Computed values

- Sb2Se4V (P-1, triclinic), titanium-for-vanadium substitution (site 1 of 2), on 1 of 4 sublattice sites: HSE06 density of states within about 0.4 eV of the Fermi level 0.033 states/eV per atom, spin polarisation near the Fermi level 67.88 %, net spin moment of the cell 11 μB, largest spin moment on one atom 2.695 μB
- Al4S2Se3 (C2/m, monoclinic): HSE06 density of states within about 0.4 eV of the Fermi level 0.183 states/eV per atom
- uranium sesquinitride (P-3m1, trigonal): PBEsol+SOC density of states within about 0.4 eV of the Fermi level 1.296 states/eV per atom, largest spin moment on one atom 1.188 μB, largest orbital moment on one atom, in size 1.212 μB
- Ga4Pt3RuY2 (P-4m2, tetragonal), neutral platinum on the gallium site (site 1 of 3), 30 atoms/cell: HSE06 density of states within about 0.4 eV of the Fermi level 0.370 states/eV per atom
- AlCa4Cu3 (Pmm2, orthorhombic), silver-for-copper substitution (site 1 of 3), on 1 of 12 sublattice sites: HISS density of states within about 0.4 eV of the Fermi level 0.515 states/eV per atom
- V4WZr (F-43m, cubic), neutral vacancy on the zirconium sublattice, 24 atoms/cell: mBEEF density of states within about 0.4 eV of the Fermi level 1.303 states/eV per atom
- Hf5IrNi2 (Fmmm), neutral Ir vacancy, 32-atom cell: PBEsol density of states within about 0.4 eV of the Fermi level 1.042 states/eV per atom
- In5Ni (I4/mcm, tetragonal), neutral vacancy on the indium sublattice (10-fold site), 24 atoms/cell: r2SCAN (remark: doubtful) density of states within about 0.4 eV of the Fermi level 0.435 states/eV per atom